{"compound": "La2SnSb", "space_group": "Cmcm", "method": "r2SCAN+rVV10", "mass per unit volume [g/cm³]": 6.42, "energy relative to the most stable decomposition products [meV/atom]": 14, "atomisation energy per atom [eV per atom]": 4.90, "DOS(EF) [per eV per atom]": 0.50}